compound, system, theory, remark, initial-state Zn 1s core-level binding energy shift relative to the Zn average in the defect-free film [eV], "Zn 1s binding energy shift in the initial-state approximation, relative to the same atom without the defect [eV]"
amorphous In-Zn mixed oxide with a molar In-to-Zn ratio of 2:1, "Zn atom (bonded to 4 O; 3.01 Å from the defect) at interstitial H (charge -1; as H on metal; nearest metals Zn at 1.6 Å, Zn at 2.2 Å, Zn at 2.7 Å, In at 2.8 Å and Zn at 3.0 Å)", r²SCAN, "not checked against measurements; a learned potential made the glass; usually not the lowest form at this charge; includes a lasting rearrangement of the glass; without the cell's charged background, about 0.2 eV higher per unit of positive charge; with the core hole its sign may differ", -0.03, 0.12
amorphous In-Zn oxide (In:Zn = 1:2), "Zn atom (bonded to 4 O and 1 H; to 4 O without the defect; 1.69 Å from the defect) at interstitial H (charge -1; as H on metal; nearest metals Zn at 1.6 Å, Zn at 1.7 Å, Zn at 3.2 Å, Zn at 3.2 Å and Zn at 3.2 Å)", r²SCAN, "not checked against measurements; a learned potential made the glass; usually not the lowest form at this charge; without the cell's charged background, about 0.2 eV higher per unit of positive charge; with the core hole its sign may differ", 0.17, 0.00
amorphous In-Zn mixed oxide with a molar In-to-Zn ratio of 1:5, "Zn atom (bonded to 4 O; 3.66 Å from the defect) (the higher in shift of 2 such) at an O vacancy holding one H (charge -1; as H on metal; the missing O was bonded to 1 In and 3 Zn; nearest metals Zn at 1.9 Å, Zn at 2.0 Å, Zn at 2.1 Å, In at 2.6 Å and Zn at 3.1 Å)", r²SCAN, "not checked against measurements; a learned potential made the glass; metals trap two of the electrons, and in HSE06 such forms are almost never as stable as charge +1; without the cell's charged background, about 0.2 eV higher per unit of positive charge; with the core hole its sign may differ", 0.03, 0.18
amorphous oxide with a metal composition of In:Ga:Zn = 1:2:1, "Zn atom (bonded to 4 O; to 3 O without the defect; 3.47 Å from the defect) at an O vacancy holding one H (charge +1; as H on metal; the missing O was bonded to 2 Ga and 1 Zn; nearest metals Ga at 1.7 Å, Zn at 2.2 Å, Ga at 2.9 Å, Ga at 3.0 Å and Zn at 3.3 Å)", r²SCAN, "not checked against measurements; a learned potential made the glass; includes a lasting rearrangement of the glass; without the cell's charged background, about 0.2 eV higher per unit of positive charge; with the core hole its sign may differ", -0.50, -0.68